{"compound": "ZnO", "system": "(110) film, about 10 Å thick, with Mg for the outermost Zn", "method": "GGA-PBE", "conduction band minimum below the vacuum level [eV]": 3.8}
{"compound": "HfTh3Pd12", "space_group": "P-3m1", "method": "r²SCAN", "mass per unit volume [g cm⁻³]": 12.55, "mean nearest-neighbour (NN) spacing [angstrom]": 2.873, "unit cell dimension a [angstrom]": 5.816, "lattice constant c [angstrom]": 9.716, "average distance from Th to its 12 nearest neighbors [angstrom]": 2.946, "average distance from Hf to its 12 nearest neighbors [angstrom]": 2.910}
{"compound": "β-gallium oxide", "space_group": "C2/m", "measured": "a = 4.982, c = 13.433 Å (298 K, on the paper's own axes), density = 5.88 g/cm³ (beta)", "method": "GGA-PBEsol", "unit cell dimension a [angstrom]": 12.28, "lattice constant b [angstrom]": 3.050, "lattice constant c [angstrom]": 5.813, "mass per unit volume [g cm⁻³]": 5.889, "mean nearest-neighbour (NN) spacing [angstrom]": 1.868, "lattice parameter β (conventional cell) [degrees]": 103.7}
{"compound": "tetragonal HfTa2C3", "space_group": "I4/mmm", "system": "Hf(Ta)⁰ center, 30-atom cell", "method": "GGA-PBE", "electronic DOS in a window of about ±0.4 eV centered on the Fermi energy [states/eV per atom]": 0.275}
{"compound": "trigonal WMoN2", "space_group": "P3m1", "system": "under -2% of biaxial strain in the (0001) plane", "method": "PW91", "electronic DOS in a window of about ±0.4 eV centered on the Fermi energy [states/eV per atom]": 0.384}
{"compound": "trigonal WTiN2 (10-10)", "space_group": "P-3m1", "system": "4.9 Å film", "method": "GGA-PBE", "theoretical electronic band gap [eV]": 0.0}
{"compound": "rhombohedral InGaS2", "space_group": "R3m", "system": "two-dimensional crystal, 2 layers", "method": "r2SCAN+D4", "remark": "doubtful", "conduction band minimum below the vacuum level [eV]": 4.7}
{"compound": "Zr2N2ClBr", "space_group": "R3m", "system": "sheet, 2 layers", "method": "HSE", "theoretical electronic band gap [eV]": 2.5}
{"compound": "cubic BaCa (110)", "space_group": "Pm-3m", "system": "19.6 Å film", "method": "WC", "E_vac − E_F [eV]": 1.1}
{"compound": "tetragonal Fe2AsI", "space_group": "P4mm", "system": "two-dimensional crystal, 2 layers", "method": "rev-vdW-DF2", "total magnetic moment per atom [μB/atom]": 1.2}
{"compound": "cubic tungsten trisulfide", "space_group": "Pm-3m", "system": "W-site vanadium, 1 in 8", "method": "r²SCAN", "maximum atom-resolved spin moment [Bohr magnetons]": 0.087}
{"compound": "tetragonal HfSiO (100)", "space_group": "P4/nmm", "system": "6.5 Å film", "method": "GGA-PBE", "remark": "doubtful", "electronic DOS in a window of about ±0.2 eV centered on the Fermi energy [states/eV per atom]": 0.173}
{"compound": "cubic aluminum phosphide (110)", "system": "3.9 Å film", "method": "r²SCAN", "mean nearest-neighbour (NN) spacing [angstrom]": 2.278, "slab thickness between the outermost nuclei [angstrom]": 2.254, "shortest interatomic distance d_min [angstrom]": 2.278}
{"compound": "hexagonal AgAuIn2O4 (11-20)", "space_group": "P-6m2", "system": "6.6 Å film", "method": "GGA-PBEsol", "mean nearest-neighbour (NN) spacing [angstrom]": 2.050, "slab thickness between the outermost nuclei [angstrom]": 5.064, "shortest interatomic distance d_min [angstrom]": 2.015}
{"compound": "fcc silver (110)", "system": "10.0 Å film", "measured": "Ag (Fm-3m): mean surface energy = 1.12 J/m² (at the melting point)", "method": "EAM (force field)", "specific surface energy [J m-2]": 0.8}
{"compound": "monoclinic GeSiN2O", "space_group": "Cm", "system": "V(Ge)⁰ center, 30-atom cell", "method": "GGA-PBE", "average outward displacement of the defect's nearest neighbors [angstrom]": -0.003, "largest displacement magnitude among host-lattice atoms [angstrom]": 0.287}
{"compound": "monoclinic HfZr2N3 (100)", "space_group": "P21/m", "system": "5.6 Å film", "method": "GGA-PBE", "mean nearest-neighbour (NN) spacing [angstrom]": 2.086, "slab thickness between the outermost nuclei [angstrom]": 4.270, "shortest interatomic distance d_min [angstrom]": 2.042}
{"compound": "rhombohedral CoAuIn4", "space_group": "R-3m", "method": "GGA-PBE", "formation energy per atom [eV/atom]": -0.1}
{"compound": "orthorhombic Pb3Se2Te", "space_group": "Immm", "method": "GGA-PBE", "unit cell dimension a [angstrom]": 4.465, "lattice constant b [angstrom]": 6.347, "lattice constant c [angstrom]": 13.41, "mass per unit volume [g cm⁻³]": 7.925, "mean nearest-neighbour (NN) spacing [angstrom]": 3.113, "shortest interatomic distance d_min [angstrom]": 3.093}
{"compound": "gold", "system": "(001)-oriented film, about 12 Å thick", "method": "r²SCAN", "E_vac − E_F [eV]": 4.9}
{"compound": "zinc-blende indium phosphide (110)", "system": "16.6 Å film", "measured": "electron affinity = 4.38 eV (single crystal, (110) face, photoelectric threshold minus gap)", "method": "HSE06@PBE", "conduction band minimum below the vacuum level [eV]": 3.9}
{"compound": "C49 titanium disilicide (001)", "space_group": "Cmcm", "system": "3.5 Å film", "method": "r²SCAN", "electronic DOS in a window of about ±0.2 eV centered on the Fermi energy [states/eV per atom]": 0.622}
{"compound": "monoclinic HfNbS4", "space_group": "P2/m", "system": "two-dimensional crystal, 4 layers", "method": "PBE+D3(BJ)", "mean nearest-neighbour (NN) spacing [angstrom]": 2.485, "thickness t measured between outermost atomic centres [angstrom]": 20.24, "average interlayer distance d [angstrom]": 5.733}
{"compound": "tetragonal thallium indium diselenide (101)", "space_group": "I4/mcm", "system": "10.4 Å film", "method": "HSE06@PBE", "ionisation energy [eV]": 5.1}
{"compound": "tetragonal YSc4N5", "space_group": "I4/m", "method": "GGA-PBEsol", "remark": "without LO-TO splitting", "ω_max(Γ) [cm^-1]": 568}
{"compound": "W2MoSi6", "space_group": "C222", "method": "HSE", "theoretical E_g^dir [eV]": 1.016}
{"compound": "FePdNi", "space_group": "Imm2", "system": "(010) surface, 8.8 Å film", "method": "EAM (force field)", "specific surface energy [J m-2]": 1.7}
{"compound": "orthorhombic cobalt ditelluride", "space_group": "Pnnm", "system": "H(i)⁰ center, 24-atom cell", "method": "GGA-PBEsol", "largest displacement magnitude among host-lattice atoms [angstrom]": 0.186}
{"compound": "δ-AuSn", "space_group": "P63/mmc", "system": "V(Au)⁰ center, 32-atom cell", "method": "r2SCAN+rVV10", "electronic DOS in a window of about ±0.4 eV centered on the Fermi energy [states/eV per atom]": 0.338}
{"compound": "mackinawite (iron(II) sulfide)", "system": "two-dimensional crystal, 5 layers", "method": "rVV10", "remark": "doubtful", "E_vac − E_F [eV]": 5.0}
{"compound": "WTe2", "system": "Mo substituting for W in a sheet, 1 in 12", "method": "GGA-PBEsol", "conduction band minimum below the vacuum level [eV]": 3.6}
{"compound": "Mg3Sb2", "space_group": "C2/m", "system": "neutral Sb interstitial, under -2% of biaxial strain in the (10-10) plane, 30-atom cell, Mg-rich", "method": "PBE+D3(BJ)", "remark": "doubtful: it includes the strain energy of another functional's geometry", "formation energy E_f [eV]": 3.2}